DFT results

orthorhombic LiGaSSe (I2₁2₁2₁, #24)
functional: mBJ
calculated smallest valence-to-conduction band gap at the same k-point: 3.791 eV

KInO2 (P63/mmc), -1% biaxial strain in the (11-20) plane
functional: r2SCAN+D4
strain energy E_s: 1.784 meV per atom
mean in-plane stress σ_∥ (positive = tensile): -2.015 GPa

monoclinic BaSr₂Mg₂As₄ (C2/m, #12)
functional: PBEsol
bulk modulus B: 46 GPa

tetragonal ZrHf₃N₄ (I4/mmm, #139)
functional: WC
calculated band gap: 0.00 eV